First-principles data

Q: What does rev-vdW-DF2 give for an adlayer of NO on Si-terminated ZrSi2(021) (axes c < a < b) (0.92 nm² cell) (remark: the surface itself rearranges; at best metastable in rev-vdW-DF2; lies above a mixture of thinner and denser layers in rev-vdW-DF2)?
A: The work function (4.4 per nm²) is 5.30 eV, the mean Bader charge per adsorbate (4.4 per nm²) is -1.93 e, the work function (6.6 per nm²) is 5.47 eV and the mean Bader charge per adsorbate (6.6 per nm²) is -2.05 e.

Task: estimate the HSE06 + Boltzmann transport with a constant mean free path result for In₂Au₂Ba (space group Pnma) (r2SCAN structure, axes b < a < c) (remark: not checked against measurements).
Answer: transverse orbital magnetoresistance Δρ/ρ (averaged over three axes, with field times mean free path at 100 T nm) 5.1 %, transverse orbital magnetoresistance Δρ/ρ (averaged over three axes, with field times mean free path at 1000 T nm) 95 %, longitudinal orbital magnetoresistance Δρ/ρ (averaged over three axes, with field times mean free path at 100 T nm) 2.5 % and longitudinal orbital magnetoresistance Δρ/ρ (averaged over three axes, with field times mean free path at 1000 T nm) 35 %